HgZn2Sb3 (space group No. 14), temperature: 300, mass of: Hg, mass: 112.4 by Boltzmann equation in r²SCAN, with Hg's mass set to 112.4 => Tr(κph)/3 at T = 300 K from the phonon Boltzmann equation at the r2SCAN level, with one atomic species assigned a different mass 1.04 W m-1 K-1, lattice thermal conductivity along the most conductive direction at 300 K (BTE, r2SCAN, atomic mass of one element changed) 1.30 W m-1 K-1, lowest directional κL at 300 K (r2SCAN, phonon BTE, mass of one element altered) 0.72 W m-1 K-1, lattice thermal conductivity anisotropy κ_max/κ_min at 300 K with one element's mass changed (BTE, r2SCAN) 1.80, κ_lat (avg., isotopically pure, 300 K, r2SCAN-BTE, mass of one element modified) 1.04 W m-1 K-1, average frequency-normalised phonon broadening at 300 K from Boltzmann transport in r2SCAN with a modified mass for one element 5.95 %
Ru3IrHgSb9Te3 (space group No. 146), temperature: 300, mass of: Hg, mass: 300.0 by Boltzmann equation in r²SCAN, with Hg's mass set to 300 => Tr(κph)/3 at T = 300 K from the phonon Boltzmann equation at the r2SCAN level, with one atomic species assigned a different mass 4.84 W m-1 K-1, lattice thermal conductivity along the most conductive direction at 300 K (BTE, r2SCAN, atomic mass of one element changed) 5.07 W m-1 K-1, lowest directional κL at 300 K (r2SCAN, phonon BTE, mass of one element altered) 4.73 W m-1 K-1, lattice thermal conductivity anisotropy κ_max/κ_min at 300 K with one element's mass changed (BTE, r2SCAN) 1.07, κ_lat (avg., isotopically pure, 300 K, r2SCAN-BTE, mass of one element modified) 4.96 W m-1 K-1, average frequency-normalised phonon broadening at 300 K from Boltzmann transport in r2SCAN with a modified mass for one element 0.44 %
Mg2HgCdS4 (space group No. 121), temperature: 300, mass of: Cd, mass: 65.4 by Boltzmann equation in r²SCAN, with Cd's mass set to 65.4 => Tr(κph)/3 at T = 300 K from the phonon Boltzmann equation at the r2SCAN level, with one atomic species assigned a different mass 3.50 W m-1 K-1, lattice thermal conductivity along the most conductive direction at 300 K (BTE, r2SCAN, atomic mass of one element changed) 4.21 W m-1 K-1, lowest directional κL at 300 K (r2SCAN, phonon BTE, mass of one element altered) 2.09 W m-1 K-1, lattice thermal conductivity anisotropy κ_max/κ_min at 300 K with one element's mass changed (BTE, r2SCAN) 2.02, κ_lat (avg., isotopically pure, 300 K, r2SCAN-BTE, mass of one element modified) 3.56 W m-1 K-1, average frequency-normalised phonon broadening at 300 K from Boltzmann transport in r2SCAN with a modified mass for one element 2.26 %
Be3SiAs2Te2 (space group No. 115), temperature: 300, mass of: Be, mass: 28.1 by Boltzmann equation in r²SCAN, with Be's mass set to 28.1 => Tr(κph)/3 at T = 300 K from the phonon Boltzmann equation at the r2SCAN level, with one atomic species assigned a different mass 45.01 W m-1 K-1, lattice thermal conductivity along the most conductive direction at 300 K (BTE, r2SCAN, atomic mass of one element changed) 51.21 W m-1 K-1, lowest directional κL at 300 K (r2SCAN, phonon BTE, mass of one element altered) 32.60 W m-1 K-1, lattice thermal conductivity anisotropy κ_max/κ_min at 300 K with one element's mass changed (BTE, r2SCAN) 1.57, κ_lat (avg., isotopically pure, 300 K, r2SCAN-BTE, mass of one element modified) 49.28 W m-1 K-1, average frequency-normalised phonon broadening at 300 K from Boltzmann transport in r2SCAN with a modified mass for one element 0.32 %
Al2GeO5 (space group No. 15), temperature: 300, mass of: Ge, mass: 27.0 by Boltzmann equation in r²SCAN, with Ge's mass set to 27 => Tr(κph)/3 at T = 300 K from the phonon Boltzmann equation at the r2SCAN level, with one atomic species assigned a different mass 19.29 W m-1 K-1, lattice thermal conductivity along the most conductive direction at 300 K (BTE, r2SCAN, atomic mass of one element changed) 21.14 W m-1 K-1, lowest directional κL at 300 K (r2SCAN, phonon BTE, mass of one element altered) 17.38 W m-1 K-1, lattice thermal conductivity anisotropy κ_max/κ_min at 300 K with one element's mass changed (BTE, r2SCAN) 1.22, κ_lat (avg., isotopically pure, 300 K, r2SCAN-BTE, mass of one element modified) 19.38 W m-1 K-1, average frequency-normalised phonon broadening at 300 K from Boltzmann transport in r2SCAN with a modified mass for one element 0.95 %
BeGeN2 (space group No. 33), temperature: 300, mass of: Be, mass: 72.6 by Boltzmann equation in r²SCAN, with Be's mass set to 72.6 => Tr(κph)/3 at T = 300 K from the phonon Boltzmann equation at the r2SCAN level, with one atomic species assigned a different mass 55.28 W m-1 K-1, lattice thermal conductivity along the most conductive direction at 300 K (BTE, r2SCAN, atomic mass of one element changed) 56.28 W m-1 K-1, lowest directional κL at 300 K (r2SCAN, phonon BTE, mass of one element altered) 53.36 W m-1 K-1, lattice thermal conductivity anisotropy κ_max/κ_min at 300 K with one element's mass changed (BTE, r2SCAN) 1.05, κ_lat (avg., isotopically pure, 300 K, r2SCAN-BTE, mass of one element modified) 57.60 W m-1 K-1, average frequency-normalised phonon broadening at 300 K from Boltzmann transport in r2SCAN with a modified mass for one element 0.51 %
Ba4ZrN4 (space group P-1), temperature: 300, mass of: N, mass: 127.6 by Boltzmann equation in r²SCAN, with N's mass set to 127.6 => Tr(κph)/3 at T = 300 K from the phonon Boltzmann equation at the r2SCAN level, with one atomic species assigned a different mass 0.60 W m-1 K-1, lattice thermal conductivity along the most conductive direction at 300 K (BTE, r2SCAN, atomic mass of one element changed) 0.70 W m-1 K-1, lowest directional κL at 300 K (r2SCAN, phonon BTE, mass of one element altered) 0.55 W m-1 K-1, lattice thermal conductivity anisotropy κ_max/κ_min at 300 K with one element's mass changed (BTE, r2SCAN) 1.28, κ_lat (avg., isotopically pure, 300 K, r2SCAN-BTE, mass of one element modified) 0.61 W m-1 K-1, average frequency-normalised phonon broadening at 300 K from Boltzmann transport in r2SCAN with a modified mass for one element 7.28 %
Al2CS (space group No. 164), temperature: 300, mass of: C, mass: 32.0 by Boltzmann equation in r²SCAN+rVV10, with C's mass set to 32 => Tr(κph)/3 at T = 300 K from the phonon Boltzmann equation at the r2SCAN level, with one atomic species assigned a different mass 59.23 W m-1 K-1, lattice thermal conductivity along the most conductive direction at 300 K (BTE, r2SCAN, atomic mass of one element changed) 87.15 W m-1 K-1, lowest directional κL at 300 K (r2SCAN, phonon BTE, mass of one element altered) 3.40 W m-1 K-1, lattice thermal conductivity anisotropy κ_max/κ_min at 300 K with one element's mass changed (BTE, r2SCAN) 25.63, κ_lat (avg., isotopically pure, 300 K, r2SCAN-BTE, mass of one element modified) 59.88 W m-1 K-1, average frequency-normalised phonon broadening at 300 K from Boltzmann transport in r2SCAN with a modified mass for one element 0.47 %